Compound & Symmetry & System & Functional & Remark & Result \\
\hline
Al (aluminium) & Fm-3m, cubic & Cu_Al–S_Al pair (with S off-center), separated by 5.08 Å, their lattice sites by 4.88 Å, no host atom adjacent to both, 3 Al around S, 108-site supercell & r²SCAN & - & shortest S-Al distance 2.37 Å; displacement of S off the lattice site 0.70 Å \\
RuAl & Pm-3m & interstitial S, most stable site, S next to 2 Al and 4 Ru & r²SCAN & - & shortest S-Al distance 2.10 Å; shortest S-Ru distance 2.22 Å; distance of S from the nearest ideal Al site 1.49 Å \\
S substituting for Sc at the Σ11 (113)[1-10] symmetric tilt grain boundary in L12 Al3Sc & - & GB solute coverage = 0.9 atoms nm⁻² & r²SCAN & - & shortest S-Al distance 2.32 Å; shortest S-Sc distance 2.44 Å; Bader charge of the S solute -1.81 e; expansion normal to the boundary, relative to the clean one 0.00 Å \\
CoAl & Pm-3m & S trapped at a vacancy of Co, S next to 8 Al and 6 Co & r²SCAN & run without spin, though r2SCAN would give the crystal moments & shortest S-Al distance 2.51 Å; shortest S-Co distance 2.86 Å; distance of S from the nearest ideal Co site (a vacated one) 0.00 Å \\